Q: What does r²SCAN+rVV10 give for the reaction C2H5S* + H2O → EtSH + OH* at a full inhibitor layer of ethanethiol (bound by EtSH + OH* → C2H5S* + H2O; 3.3 per nm²) on OH-terminated amorphous HfO2 (6.7 OH nm⁻²) (1.19 nm² surface unit cell) (remark: this method missed its lab check on layers' densities and losses; one patch of a glass that a learned potential made; the reference surface relaxed to a lower form)?
A: The energy change of reaction from isolated reactants to adsorbed products is -0.65 eV, the reaction energy including product desorption, relative to the separated reactants is 0.05 eV and the byproduct desorption energy, E_des is 0.70 eV.

Task: estimate the HSE06-D3(BJ)//r²SCAN+rVV10 result for the reaction MoO2Br* + H2 → (MoO2Br·H2)* (with its H-H bond parted) on hydroxylated m-ZrO2(-111) with 4.5 nm⁻² bridging OH, after O-H* + MoO2Br2 → O-MoO2Br* + HBr (1.33 nm² surface unit cell) (remark: not checked against measurements; a structure isn't fully relaxed).
Answer: energy change of reaction from isolated reactants to adsorbed products -0.55 eV

Q: What does ωB97M-V//r²SCAN+rVV10 give for the reaction O-[C3H9Si]* + Al(iBu)3 → O-Al(iBu)2* + [C3H9Si]iBu (Al(iBu)3 = triisobutylaluminium) at a full inhibitor layer of (dimethylamino)trimethylsilane (bound by SiMe3(NMe2) + H* → SiC3H9* + C2H7N; 2.8 per nm²) on OH-terminated amorphous SiO2 (4.1 OH nm⁻²) (1.45 nm² surface unit cell) (remark: not checked against measurements; one patch of a glass that a learned potential made; the slab has a lower form)?
A: The energy change of reaction from isolated reactants to adsorbed products is -0.90 eV and the reaction energy including product desorption, relative to the separated reactants is -0.63 eV.

Task: estimate the optB88-vdW//r²SCAN+rVV10 result for tetrakis(dimethylamido)hafnium adsorbed on a full inhibitor layer of butanethiol (bound by BuSH → C4H9S* + ½ H2; 5.9 per nm²), less one molecule per cell, on bare (100) face of copper (1.01 nm² surface unit cell) (remark: not checked against measurements; the reference layer relaxed to a lower form).
Answer: ΔE_ads for the molecularly adsorbed state (negative = stable) -0.94 eV

Q: What does r²SCAN+rVV10 give for MoOCl4 adsorbed on Ru(0001), with a full layer of H in fcc hollows (1.01 nm² cell) (remark: not checked against measurements; crowded by its periodic images; the adsorbed molecule is an ion)?
A: The ΔE_ads for the molecularly adsorbed state (negative = stable) is -1.02 eV.

Q: What does transition-state theory on rev-vdW-DF2//r²SCAN+rVV10 give for the reaction Mo(CO)6 → Mo(CO)5* + CO* at a full inhibitor layer of (dimethylamino)dimethyl(octyl)silane (bound by SiMe2(nOct)(NMe2) → SiC12H28N* + ½ H2; 1.1 per nm²) on bare (100) face of TiN (1.78 nm² supercell, gas pressure 10 Pa) (remark: not checked against measurements; from a constrained structure, not a true saddle; its electronic state is in doubt; the product can fall back, so it assumes a further step that takes 1 s; with estimated vibrations)?
A: The log10 of the net rate per site in s⁻¹ at 150 °C, for this reaction in the absence of competing ones is -8.5, the log10 of the net rate per site in s⁻¹ at 250 °C, for this reaction in the absence of competing ones is -9.9 and the log10 of the net rate per site in s⁻¹ at 350 °C, for this reaction in the absence of competing ones is -10.8.

Task: estimate the transition-state theory on HSE06-D3(BJ)//r²SCAN+rVV10 result for the reaction N-H* + MoCp2H2 → N-MoH2(C5H5)* + CpH (MoCp2H2 = bis(cyclopentadienyl)dihydridomolybdenum) at a full inhibitor layer of acetic acid (bound by AcOH + NH2* → C2H3O2* + NH3; 4.3 per nm²) on NH2/NH-terminated amorphous Si3N4 (4.3 NH2/nm², 4.3 NH/nm²) (1.16 nm² supercell, gas pressure 10 Pa) (remark: not checked against measurements; from a constrained structure, not a true saddle; its edge-sharing tetrahedra may be unusually reactive; one patch of a glass that a learned potential made; other bonds change too; the slab has a lower form; with estimated vibrations).
Answer: log10 of the net rate per site in s⁻¹ at 150 °C, for this reaction in the absence of competing ones -34.2, log10 of the net rate per site in s⁻¹ at 250 °C, for this reaction in the absence of competing ones -28.0 and log10 of the net rate per site in s⁻¹ at 350 °C, for this reaction in the absence of competing ones -23.7

Task: estimate the transition-state theory on r²SCAN+rVV10 result for the reaction C2H6Si* → CH3* + CH3Si* at a full inhibitor layer of dichlorodimethylsilane (bound by SiMe2Cl2 → SiC2H6* + 2 Cl*; 2.0 per nm²) on bare (110) face of tungsten (1.48 nm² surface unit cell) (remark: this method missed its lab check on layers' densities and losses; other bonds change too; the products may lie far above their lowest places; with estimated vibrations).
Answer: base-10 logarithm of the reverse rate coefficient in s⁻¹ at 250 °C 7.7

Q: What does transition-state theory on r²SCAN+rVV10 give for MoO2Cl2 adsorbed on a full inhibitor layer of butylsilane (bound by SiH3(nBu) + H* → SiC4H11* + H2; 2.7 per nm²), less one molecule per cell, on OH-terminated amorphous Al2O3 (7.2 OH nm⁻²) (1.11 nm² supercell, gas pressure 10 Pa) (remark: not checked against measurements; one patch of a glass that a learned potential made; the slab has a lower form; with estimated vibrations)?
A: The lg θ_eq for molecular adsorption at 400 °C, with no reactions considered is -8.1.

Q: What does transition-state theory on r²SCAN+rVV10 give for the reaction [C4H9S]* + HfCl4 → Cl* + [C4H9S]HfCl3 at a full inhibitor layer of butanethiol (bound by BuSH + OH* → C4H9S* + H2O; 3.8 per nm²), less one molecule per cell, on disordered RuO2 layer on Ru(0001), with 3.8 OH per nm² (a model of ruthenium's native oxide) (1.57 nm² cell, gas at 10 Pa) (remark: not checked against measurements; from a constrained structure, not a true saddle; its electronic state is in doubt; one patch of a glass that a learned potential made; the reference layer relaxed to a lower form; with estimated vibrations)?
A: The log10(ν / s⁻¹) of the reaction out of the adsorbed state at 250 °C is 13.1 and the log10(k/s⁻¹) from the adsorbed state at 250 °C is 5.5.

Task: estimate the HSE06-D3(BJ)//r²SCAN+rVV10 result for the reaction MoOF3* + H2 → MoHOF2* + HF on Cu2O(100) with 5.6 bridging OH per nm² (a model of copper's native oxide), carrying the product of O-H* + MoOF4 → O-MoOF3* + HF (1.43 nm² cell) (remark: not checked against measurements; its electronic state is in doubt; the precursor's own reaction is doubtful).
Answer: activation barrier relative to the adsorbed state 1.05 eV, transition-state level, with the zero of energy at the separated reactants 0.93 eV, energy change of reaction from isolated reactants to adsorbed products 0.68 eV, reaction energy including product desorption, relative to the separated reactants 1.16 eV and byproduct desorption energy, E_des 0.48 eV

Q: What does transition-state theory on optB88-vdW//r²SCAN+rVV10 give for tricarbonyl(trimethylenemethane)ruthenium adsorbed on a full inhibitor layer of bis(dimethylamino)dimethylsilane (bound by SiMe2(NMe2)2 + H* → SiC4H12N* + C2H7N; 2.0 per nm²), less one molecule per cell, on amorphous MoO3 with 4.1 × 10¹⁴ OH/cm² (model of Mo native oxide) (1.46 nm² supercell, gas pressure 10 Pa) (remark: not checked against measurements; one patch of a glass that a learned potential made; the reference layer relaxed to a lower form; with estimated vibrations)?
A: The lg θ_eq for molecular adsorption at 250 °C, with no reactions considered is -3.4.